DFT results

rhombohedral ZnPtO3 (R-3) | r2SCAN | phonon free energy at 50 K 68 meV/atom | phonon free energy at 100 K 66 meV/atom | phonon free energy at 200 K 57 meV/atom | phonon free energy at 298 K 41 meV/atom | phonon free energy at 600 K -45 meV/atom | phonon free energy at 1000 K -213 meV/atom
orthorhombic Y3Zn11 (Immm) | r2SCAN | phonon free energy at 50 K 25 meV/atom | phonon free energy at 100 K 20 meV/atom | phonon free energy at 200 K -2 meV/atom | phonon free energy at 298 K -36 meV/atom | phonon free energy at 600 K -184 meV/atom | phonon free energy at 1000 K -439 meV/atom
orthorhombic ZrCr2 (Cmcm) | r2SCAN | phonon free energy at 50 K 32 meV/atom | phonon free energy at 100 K 29 meV/atom | phonon free energy at 200 K 12 meV/atom | phonon free energy at 298 K -16 meV/atom | phonon free energy at 600 K -144 meV/atom | phonon free energy at 1000 K -374 meV/atom
Mn2InCr3Se8 (R-3m) | r2SCAN | phonon free energy at 50 K 30 meV/atom | phonon free energy at 100 K 26 meV/atom | phonon free energy at 200 K 7 meV/atom | phonon free energy at 298 K -23 meV/atom | phonon free energy at 600 K -158 meV/atom | phonon free energy at 1000 K -397 meV/atom
orthorhombic SrCaZnSbP (Cmc2_1) | r2SCAN+rVV10 | phonon free energy at 50 K 27 meV/atom | phonon free energy at 100 K 22 meV/atom | phonon free energy at 200 K 0.0 meV/atom | phonon free energy at 298 K -34 meV/atom | phonon free energy at 600 K -179 meV/atom | phonon free energy at 1000 K -431 meV/atom
monoclinic YWN3 (Pm) | r2SCAN | phonon free energy at 50 K 73 meV/atom | phonon free energy at 100 K 72 meV/atom | phonon free energy at 200 K 63 meV/atom | phonon free energy at 298 K 47 meV/atom | phonon free energy at 600 K -37 meV/atom | phonon free energy at 1000 K -202 meV/atom
monoclinic K7Fe5S10 (C2/c) | r2SCAN+rVV10 | phonon free energy at 50 K 33 meV/atom | phonon free energy at 100 K 29 meV/atom | phonon free energy at 200 K 9 meV/atom | phonon free energy at 298 K -21 meV/atom | phonon free energy at 600 K -155 meV/atom | phonon free energy at 1000 K -392 meV/atom
rhombohedral Ba(NH3)2Br2 (R-3m) | r2SCAN+rVV10 | phonon free energy at 50 K 191 meV/atom | phonon free energy at 100 K 188 meV/atom | phonon free energy at 200 K 175 meV/atom | phonon free energy at 298 K 155 meV/atom | phonon free energy at 600 K 69 meV/atom | phonon free energy at 1000 K -88 meV/atom
tetragonal Mg4MnTe4S (I-4) | r2SCAN+rVV10 | phonon free energy at 50 K 30 meV/atom | phonon free energy at 100 K 25 meV/atom | phonon free energy at 200 K 3 meV/atom | phonon free energy at 298 K -29 meV/atom | phonon free energy at 600 K -171 meV/atom | phonon free energy at 1000 K -419 meV/atom
cubic LaRhSi (P2_13) | r2SCAN | phonon free energy at 50 K 31 meV/atom | phonon free energy at 100 K 26 meV/atom | phonon free energy at 200 K 4 meV/atom | phonon free energy at 298 K -29 meV/atom | phonon free energy at 600 K -171 meV/atom | phonon free energy at 1000 K -419 meV/atom
rhombohedral Ca3RhO6 (R-3) | r2SCAN | phonon free energy at 50 K 62 meV/atom | phonon free energy at 100 K 61 meV/atom | phonon free energy at 200 K 53 meV/atom | phonon free energy at 298 K 37 meV/atom | phonon free energy at 600 K -49 meV/atom | phonon free energy at 1000 K -220 meV/atom
rhombohedral MoTeO6 (R-3) | r2SCAN | phonon free energy at 50 K 75 meV/atom | phonon free energy at 100 K 74 meV/atom | phonon free energy at 200 K 67 meV/atom | phonon free energy at 298 K 53 meV/atom | phonon free energy at 600 K -24 meV/atom | phonon free energy at 1000 K -180 meV/atom